Computed values

Compound & Space group & Case & Method & Remark & Result \\
\hline
BaMgPt2Sn & I-4m2 & - & r2SCAN & - & zz component of the Pt electric-field-gradient tensor in its principal axis system 22.5 ×10²¹ V/m²; η of the EFG at Pt 0.73 \\
non-crystalline AsTeSe (atomic ratio As:Te:Se = 15:24:61) & - & - & r2SCAN & - & ε(0) 13.149 \\
non-crystalline Al3NO3 & - & N_O, average over sites & r2SCAN & the same calculation in HSE06 failed its lab check in oxides; a learned potential made the glass & (0/-1) thermodynamic transition level above the valence band edge 0.97 eV \\
SrB2C2 & I4/mcm, no. 140 & holes in the valence band & HSE06 with spin–orbit coupling & - & thermopower S with 1e+18 carriers/cm³ at 900 K 344 μV/K; thermopower S with 1e+19 carriers/cm³ at 900 K 513 μV/K; thermopower S with 1e+20 carriers/cm³ at 900 K 328 μV/K; thermopower S with 1e+21 carriers/cm³ at 900 K 156 μV/K \\
BaFe2AsP & I4mm, no. 107 & - & r2SCAN & - & slowest magnon speed 27 km/s \\
CrRu6Ir2 & C2/m & 193Ir Mössbauer spectrum & r2SCAN & - & quadrupole splitting (QS) at the Ir site -0.59 mm/s; zz component of the Ir electric-field-gradient tensor in its principal axis system -3.44 ×10²¹ V/m²; η of the EFG at Ir 0.86 \\
HfZrAu & I4mm, no. 107 & - & r2SCAN & - & zz component of the Hf electric-field-gradient tensor in its principal axis system 2.83 ×10²¹ V/m²; unsigned quadrupole coupling constant (QCC) of Hf 230 MHz; highest zero-field quadrupole resonance frequency of the Hf nuclei 49.4 MHz \\
In0.4375Al0.5625P/Hg0.0625Zn0.9375S0.6875Te0.3125 heterojunction (substrate: GaAs(110)) & - & - & HSE06 with spin–orbit coupling & this method failed a lab check: barrier for electrons & band offset CBM(Hg0.0625Zn0.9375S0.6875Te0.3125) − CBM(In0.4375Al0.5625P) -0.201 eV \\
RbAuPaSe3 & Cmcm, no. 63 & 197Au Mössbauer effect & r2SCAN+rVV10 & - & quadrupole splitting (QS) at the Au site -1.09 mm/s; zz component of the Au electric-field-gradient tensor in its principal axis system -10.2 ×10²¹ V/m²; η of the EFG at Au 0.21 \\
Bi7Nb3O18 & P1, no. 1 & V_Nb, under growth conditions most conducive to the defect, on the 1a site at (0.43, 0.96, 0.41) & r2SCAN with HSE06 band edges & further charges may be stable & ΔHf (EF = E_VBM + Eg/2) 2.87 eV \\
Ni3RuIr3 & P63/m, no. 176 & 193Ir Mössbauer effect & r2SCAN & - & quadrupole splitting (QS) at the Ir site 0.33 mm/s; zz component of the Ir electric-field-gradient tensor in its principal axis system 1.89 ×10²¹ V/m²; η of the EFG at Ir 0.87 \\
Pd3Au2Sb2 & C2/m, no. 12 & - & r2SCAN & - & zz component of the Au electric-field-gradient tensor in its principal axis system -8.68 ×10²¹ V/m²; η of the EFG at Au 0.53; unsigned quadrupole coupling constant (QCC) of Au 115 MHz; highest zero-field quadrupole resonance frequency of the Au nuclei 60.1 MHz \\
Sr2Ir3O9 & I23, no. 197 & - & r2SCAN & - & zz component of the Ir electric-field-gradient tensor in its principal axis system -28.4 ×10²¹ V/m²; η of the EFG at Ir 0.82 \\
YFeGe3 & I4mm & - & r2SCAN & - & TCW 104 K \\
Y3Mg3RhCuAu & P-6, no. 174 & - & r2SCAN & - & lowest-energy plasmon 11.97 eV \\
YCuO3 & Pbcm & - & r2SCAN with spin–orbit coupling & The undoped crystal's own electrons and holes change the coefficient by 10 μV/K or more up to 10¹⁸ per cm³ at 900 K, and the second set's often at heavier doping and lower temperature too. Those values hang on the gap, and on giving electrons and holes the same relaxation time. r2SCAN usually makes a gap too narrow & thermoelectric power of the undoped crystal at 600 K 186 μV/K \\
Ag5AuSn & C2/c & 197Au Mössbauer spectrum & r2SCAN & - & quadrupole splitting (QS) at the Au site 1.51 mm/s; zz component of the Au electric-field-gradient tensor in its principal axis system 13.1 ×10²¹ V/m²; η of the EFG at Au 0.74 \\
SiAsSe3 & R-3, no. 148 & - & r2SCAN+rVV10 and r2SCAN & - & polaron effective mass mp* (holes) 1.0 m_e \\
NiPt4Au & P4/mmm, no. 123 & - & r2SCAN with spin–orbit coupling & - & m_orb(Ni) for M ∥ c 0.035 Bohr magnetons; nickel orbital moment m_orb for S ∥ a -0.003 Bohr magnetons \\
SnN2S2 & C2/m, no. 12 & - & r2SCAN with spin–orbit coupling & - & 900 K intrinsic carrier concentration 2.4e+15 cm⁻³ \\
zinc monosulfide (ZnS) & P3m1, no. 156 & holes in the valence band & r2SCAN with spin–orbit coupling & - & thermopower S with 1e+18 carriers/cm³ at 300 K 559 μV/K; thermopower S with 1e+19 carriers/cm³ at 300 K 364 μV/K; thermopower S with 1e+20 carriers/cm³ at 300 K 188 μV/K; thermopower S with 1e+21 carriers/cm³ at 300 K 63 μV/K \\
Ba2Ag2Au & Amm2, no. 38 & 197Au Mössbauer effect & r2SCAN & - & quadrupole splitting (QS) at the Au site 2.61 mm/s; zz component of the Au electric-field-gradient tensor in its principal axis system 23.4 ×10²¹ V/m²; η of the EFG at Au 0.56 \\
Y2IrAl & P21/m, no. 11 & 193Ir Mössbauer effect & r2SCAN & - & quadrupole splitting (QS) at the Ir site -5.38 mm/s; zz component of the Ir electric-field-gradient tensor in its principal axis system -34.0 ×10²¹ V/m²; η of the EFG at Ir 0.40 \\
Ta3MoFe2 & P4/mmm & - & r2SCAN with spin–orbit coupling & - & m_orb(Mo) for M ∥ c -0.012 Bohr magnetons; molybdenum orbital moment m_orb for S ∥ a -0.011 Bohr magnetons \\